DFT results

* TaTi3C3 in Cmcm: DFT-PBEsol mean atomic volume 11 Å3/atom
* AgCu2Al in P4mm, neutral Ag vacancy, 32-atom cell: r²SCAN+SOC N(E) within ~0.4 eV of EF 0.272 states/eV per atom
* Ga2BN3(100) slab in Imm2, 5.9 Å film: PET-OMat-S (machine-learned potential) γ_surf 1.3 J/m2
* Rb2GeClBr3 in Immm, neutral Br vacancy (6-fold site), 35-atom cell, from the pure elements: DFT-HSE06 (remark: doubtful: it includes the strain energy of another functional's geometry) formation energy 2.6 eV
* K2NiF4-type Ca2SiO4: DFT-HSE06 calculated max. energy gap near EF 6.124 eV, calculated HOMO-LUMO gap 6.124 eV
* NbRb3SeSTe2 in Cm: DFT-HSE06 Debye temperature (elastic) 114.4 K
* Cr3KS5 in C2/m, neutral vacant S site (VS) (site 4 of 5), 36-atom cell: r²SCAN+rVV10 (remark: not the ground state) calculated max. energy gap near EF 0.402 eV, calculated HOMO-LUMO gap 0.111 eV
* CuPd3Ba8 in R-3m: rev-vdW-DF2 N(E) within ~0.4 eV of EF 0.784 states/eV per atom